{"compound": "non-crystalline Al2O3 layer over a non-crystalline SiO2 underlayer", "system": "O vacancy (charge +2; 3.7 Å into the amorphous Al2O3 from the interface; nearest its centre are Al at 1.7 Å, O at 2.0 Å and O at 2.0 Å) in a stack", "method": "PBEsol on HSE06 geometries", "remark": "atoms' shifts narrowly missed their lab check; one small model of the interface; includes a wider rearrangement of the stack", "initial-state O 1s binding-energy shift caused by the defect (one atom 3.2 Å from the defect's centre) [eV]": 0.15, "initial-state Al 2p binding-energy shift caused by the defect (one atom 3.3 Å from the defect's centre) [eV]": 0.72, "initial-state O 1s binding-energy shift caused by the defect (one atom 3.3 Å from the defect's centre) [eV]": 0.38, "initial-state O 1s binding-energy shift caused by the defect (one atom 3.4 Å from the defect's centre) [eV]": 1.13, "initial-state Al 2p binding-energy shift caused by the defect (one atom 3.4 Å from the defect's centre) [eV]": 0.88}
{"compound": "non-crystalline HfO2 layer over a non-crystalline InGaZnO4 underlayer", "system": "O vacancy with added 2 H (charge +4; 5.5 Å into the amorphous InGaZnO4 from the interface; nearest its centre are H at 1.5 Å, O at 1.9 Å and Ga at 1.9 Å) in a stack", "method": "PBEsol on HSE06 geometries", "remark": "atoms' shifts narrowly missed their lab check; one small model of the interface; includes a wider rearrangement of the stack; atoms move off their sites; the passivant doesn't stay bonded at the defect", "initial-state O 1s binding-energy shift caused by the defect (one atom 5.1 Å from the defect's centre) [eV]": 0.57, "initial-state Ga 2p binding-energy shift caused by the defect (one atom 5.2 Å from the defect's centre) [eV]": 0.19}
{"compound": "4H-SiC slab with SiO2-covered polar surfaces", "system": "C vacancy (charge +2; 1.3 Å into the 4H-SiC from the interface at the Si face (0001) of 4H-SiC; nearest its centre are O at 0.3 Å, Si at 1.9 Å and Si at 2.0 Å) in a stack", "method": "PBEsol on HSE06 geometries", "remark": "atoms' shifts narrowly missed their lab check; one small model of the interface; atoms move off their sites", "initial-state O 1s binding-energy shift caused by the defect (one atom 0.3 Å from the defect's centre) [eV]": 3.34, "initial-state Si 2p binding-energy shift caused by the defect (one atom 1.9 Å from the defect's centre) [eV]": 1.83, "initial-state Si 2p binding-energy shift caused by the defect (one atom 2.0 Å from the defect's centre, the lower in value of 2 sorts there) [eV]": 1.59, "initial-state Si 2p binding-energy shift caused by the defect (one atom 2.0 Å from the defect's centre, the higher in value of 2 sorts there) [eV]": 1.66, "initial-state Si 2p binding-energy shift caused by the defect (one atom 2.4 Å from the defect's centre) [eV]": 1.62, "initial-state O 1s binding-energy shift caused by the defect (one atom 2.8 Å from the defect's centre) [eV]": 1.15}
{"compound": "Si2N2O on (001) silicon", "system": "Si dangling bond (backed by three Si) with added F (charge 0; 0.3 Å into the Si from the interface; nearest its centre are F at 0.8 Å, Si at 0.8 Å and Si at 2.7 Å) in a stack", "method": "PBEsol on HSE06 geometries", "remark": "atoms' shifts narrowly missed their lab check; one small model of the interface", "initial-state O 1s binding-energy shift caused by the defect (one atom 3.2 Å from the defect's centre) [eV]": -0.10, "initial-state O 1s binding-energy shift caused by the defect (one atom 3.4 Å from the defect's centre) [eV]": -0.10, "initial-state N 1s binding-energy shift caused by the defect (one atom 3.4 Å from the defect's centre) [eV]": 0.02, "initial-state Si 2p binding-energy shift caused by the defect (one atom 3.8 Å from the defect's centre) [eV]": -0.04, "initial-state Si 2p binding-energy shift caused by the defect (one atom 3.9 Å from the defect's centre) [eV]": 0.00, "initial-state Si 2p binding-energy shift caused by the defect (mean over 2 atoms 4.0 Å from the defect's centre) [eV]": 0.04}
{"compound": "amorphous SiO2 on amorphous InGaZnO4 (model 2)", "system": "O vacancy with added N (charge +1; 1.6 Å into the amorphous SiO2 from the interface; nearest its centre are N at 0.0 Å, O at 1.5 Å and Si at 1.7 Å) in a stack", "method": "PBEsol on HSE06 geometries", "remark": "atoms' shifts narrowly missed their lab check; one small model of the interface", "initial-state O 1s binding-energy shift caused by the defect (one atom 1.5 Å from the defect's centre) [eV]": 3.12, "initial-state Si 2p binding-energy shift caused by the defect (one atom 1.7 Å from the defect's centre) [eV]": 1.18, "initial-state In 3d binding-energy shift caused by the defect (one atom 2.1 Å from the defect's centre) [eV]": 0.37, "initial-state Si 2p binding-energy shift caused by the defect (one atom 2.5 Å from the defect's centre) [eV]": 0.95, "initial-state O 1s binding-energy shift caused by the defect (one atom 2.6 Å from the defect's centre) [eV]": 1.19, "initial-state O 1s binding-energy shift caused by the defect (one atom 2.7 Å from the defect's centre, the lower in value of 2 sorts there) [eV]": 0.44}